Computed values

1. tetragonal AgLiO4Sr2 in P4/mmm: r2SCAN+D4 (remark: without LO-TO splitting) highest-frequency Γ mode without LO–TO splitting 589 cm-1
2. tetragonal Ag2Au3 in I4/mmm: r²SCAN (remark: without LO-TO splitting) highest-frequency Γ mode without LO–TO splitting 149 cm-1